Simulation summary

* TaW (P21/m): r2SCAN meta-GGA average Bader volume per Ta atom 15.4 Å^3, average Bader volume per W atom 18.2 Å^3
* CuCo₂Cl₆ (C2/c): r²SCAN+U+rVV10 average Bader volume per Cu atom 12.3 Å^3, average Bader volume per Co atom 12.6 Å^3, average Bader volume per Cl atom 29.1 Å^3
* Ac₃NpO₇ (Cmcm): r²SCAN+U average Bader volume per Ac atom 22.1 Å^3, average Bader volume per Np atom 15.8 Å^3, average Bader volume per O atom 15.9 Å^3
* La₃Mg₂Au₂Si₄ (Immm): r2SCAN meta-GGA average Bader volume per La atom 22.8 Å^3, average Bader volume per Mg atom 6.9 Å^3, average Bader volume per Au atom 27.1 Å^3, average Bader volume per Si atom 28.0 Å^3
* Y₆CoRh₂ (P2₁/c): r2SCAN meta-GGA average Bader volume per Y atom 20.9 Å^3, average Bader volume per Co atom 27.9 Å^3, average Bader volume per Rh atom 37.5 Å^3
* Ta₂Rh₅Ge (Pbam): r2SCAN meta-GGA average Bader volume per Ta atom 12.4 Å^3, average Bader volume per Rh atom 15.9 Å^3, average Bader volume per Ge atom 12.8 Å^3
* Sr₂ScGeSe₅ (Cmc2₁): r²SCAN+rVV10 average Bader volume per Sr atom 19.4 Å^3, average Bader volume per Sc atom 11.4 Å^3, average Bader volume per Ge atom 16.4 Å^3, average Bader volume per Se atom 33.6 Å^3
* Tl₂CuCoF₆ (I4/mmm): r²SCAN+U average Bader volume per Tl atom 24.0 Å^3, average Bader volume per Cu atom 8.9 Å^3, average Bader volume per Co atom 9.1 Å^3, average Bader volume per F atom 12.4 Å^3
* KBa2CeF8 (I-4m2): r²SCAN+U average Bader volume per K atom 18.7 Å^3, average Bader volume per Ba atom 24.0 Å^3, average Bader volume per Ce atom 17.7 Å^3, average Bader volume per F atom 16.1 Å^3
* Mn₃Si (trimanganese silicide) (I4/mmm): r2SCAN meta-GGA average Bader volume per Mn atom 11.2 Å^3, average Bader volume per Si atom 14.6 Å^3
* C₆H₇AuN₄ (P1̄): r²SCAN+rVV10 average Bader volume per Au atom 29.7 Å^3, average Bader volume per C atom 10.3 Å^3, average Bader volume per N atom 17.0 Å^3, average Bader volume per H atom 5.2 Å^3
* La₄SnSi₃ (Cm): r2SCAN meta-GGA average Bader volume per La atom 25.7 Å^3, average Bader volume per Sn atom 32.8 Å^3, average Bader volume per Si atom 27.9 Å^3
* Zr₇Ir₂Te₂ (Imm2): r2SCAN meta-GGA average Bader volume per Zr atom 17.2 Å^3, average Bader volume per Ir atom 30.1 Å^3, average Bader volume per Te atom 31.8 Å^3
* KPmSe₂ (R3̄m): r²SCAN+rVV10 average Bader volume per K atom 21.4 Å^3, average Bader volume per Pm atom 19.4 Å^3, average Bader volume per Se atom 39.7 Å^3
* V12CoAl3 (Pmmm): r2SCAN meta-GGA average Bader volume per V atom 12.7 Å^3, average Bader volume per Co atom 16.3 Å^3, average Bader volume per Al atom 14.4 Å^3
* C₈H₁₀N₈O₄Zn₂ (C2/c): r²SCAN+rVV10 average Bader volume per Zn atom 11.3 Å^3, average Bader volume per C atom 6.9 Å^3, average Bader volume per O atom 16.8 Å^3, average Bader volume per N atom 14.8 Å^3, average Bader volume per H atom 5.2 Å^3
* La₄Rh₃Pt (Pmm2): r2SCAN meta-GGA average Bader volume per La atom 22.0 Å^3, average Bader volume per Rh atom 25.5 Å^3, average Bader volume per Pt atom 27.7 Å^3
* Mg2FeSbO6 (R3): r²SCAN+U average Bader volume per Mg atom 4.7 Å^3, average Bader volume per Fe atom 7.8 Å^3, average Bader volume per Sb atom 9.0 Å^3, average Bader volume per O atom 13.2 Å^3
* C8H7ClO (P212121): r²SCAN+rVV10 average Bader volume per C atom 10.1 Å^3, average Bader volume per H atom 6.1 Å^3, average Bader volume per O atom 18.1 Å^3, average Bader volume per Cl atom 30.4 Å^3
* Rb₃GaBi₂ (Ibam): r²SCAN+rVV10 average Bader volume per Rb atom 34.8 Å^3, average Bader volume per Ga atom 22.3 Å^3, average Bader volume per Bi atom 62.2 Å^3
* Pt₂Te₃Se (C2/m): r²SCAN+rVV10 average Bader volume per Pt atom 20.4 Å^3, average Bader volume per Te atom 26.4 Å^3, average Bader volume per Se atom 23.5 Å^3
* CdCl₂ (cadmium chloride) (P3̄m1): r²SCAN+rVV10 average Bader volume per Cd atom 15.8 Å^3, average Bader volume per Cl atom 29.0 Å^3
* Na₃PbF₇ (Cm): r2SCAN meta-GGA average Bader volume per Na atom 8.5 Å^3, average Bader volume per Pb atom 12.7 Å^3, average Bader volume per F atom 15.9 Å^3
* ScPt₂Si₂ (C2/m): r2SCAN meta-GGA average Bader volume per Sc atom 11.4 Å^3, average Bader volume per Pt atom 22.6 Å^3, average Bader volume per Si atom 12.9 Å^3